Computed values

According to r²SCAN, of the electrons alone, at long wavelengths, BaIn2O4 [Pnma, orthorhombic] has a linear birefringence of 0.053 and a refractive index (RI) of 2.102.
At the r²SCAN, of the electrons alone, at long wavelengths level, CeHf3O8 [P1, triclinic] shows a linear birefringence of 0.053 and a refractive index (RI) of 2.315.
At the r²SCANh, of the electrons alone, at long wavelengths level, ZnTe [F-43m] shows a linear birefringence of 0.000 and a refractive index (RI) of 2.716. Experiment gives it a refractive index of 2.72 (zincblende, at 2870 nm).
According to HSE06, on the structure from r²SCAN+U, of the electrons alone, at long wavelengths, Ho3WO7 [C222_1, orthorhombic] has a linear birefringence of 0.044 and a refractive index (RI) of 2.055.
At the r²SCANh, of the electrons alone, at long wavelengths level, Mg2Si2Sb3P [C2, monoclinic] shows a linear birefringence of 0.119 and a refractive index (RI) of 3.128.
According to r²SCAN, of the electrons alone, at long wavelengths, ordered Cd0.8Zn0.2S [R3m, rhombohedral] has a linear birefringence of 0.015 and a refractive index (RI) of 2.347.
At the r²SCAN, of the electrons alone, at long wavelengths level, Cu2ZnSiTe4 [I-4] shows a linear birefringence of 0.007 and a refractive index (RI) of 3.313.
According to r²SCANh, of the electrons alone, at long wavelengths, CuZn2AlSe4 [I-42m, tetragonal] has a linear birefringence of 0.006 and a refractive index (RI) of 2.497.
At the r²SCANh, of the electrons alone, at long wavelengths level, Sr3Ge2O7 [I4/mmm, tetragonal] shows a linear birefringence of 0.008 and a refractive index (RI) of 1.933.
According to r²SCAN0, of the electrons alone, at long wavelengths, Ruddlesden-Popper Ba2PbO4 [I4/mmm] has a linear birefringence of 0.042 and a refractive index (RI) of 2.007.
According to r²SCAN+U, of the electrons alone, at long wavelengths, Bi2NiO6 [P312, trigonal] has a linear birefringence of 0.001 and a refractive index (RI) of 3.151.
According to r²SCAN0, of the electrons alone, at long wavelengths, CsTlCaO3 [Cmcm, orthorhombic] has a linear birefringence of 0.070 and a refractive index (RI) of 1.895.
At the PBE0, of the electrons alone, at long wavelengths level, CsCl-type CaTe shows a linear birefringence of 0.000 and a refractive index (RI) of 2.711.
At the r²SCAN, of the electrons alone, at long wavelengths level, Na2CuP [Cmcm, orthorhombic] shows a linear birefringence of 1.147 and a refractive index (RI) of 2.982.
According to HSE06, of the electrons alone, at long wavelengths, Sn2MoO6 [P4_2/mnm, tetragonal] has a linear birefringence of 0.139 and a refractive index (RI) of 2.164.
According to r²SCANh, of the electrons alone, at long wavelengths, Cu2MgSiSe2S2 [C2, monoclinic] has a linear birefringence of 0.096 and a refractive index (RI) of 2.453.